[derived from harmonic phonons (r²SCAN+U, with PBEsol+U's Born charges)] sodium uranium fluoride (Na2UF6) (space group P-3): harmonic heat capacity per volume at 298 K by r2SCAN+U = 2.88 MJ/(m³·K)
[derived from harmonic phonons (r²SCAN+U, with PBEsol+U's Born charges)] lithium chromium fluoride (Li3CrF6) (space group P2_1/c): harmonic heat capacity per volume at 298 K by r2SCAN+U = 3.55 MJ/(m³·K)
[derived from harmonic phonons (r²SCAN+U, with PBEsol+U's Born charges)] As1 Li1 Ni1 O4 (space group P4_122): harmonic heat capacity per volume at 298 K by r2SCAN+U = 3.10 MJ/(m³·K)
[derived from harmonic phonons (r²SCAN+U, with PBEsol+U's Born charges)] Cr2O3 (space group R-3c): harmonic heat capacity per volume at 298 K by r2SCAN+U = 2.99 MJ/(m³·K)
[derived from harmonic phonons (r²SCAN+U, with PBEsol+U's Born charges)] Li2CrO3 (space group Cmc21): harmonic heat capacity per volume at 298 K by r2SCAN+U = 2.82 MJ/(m³·K)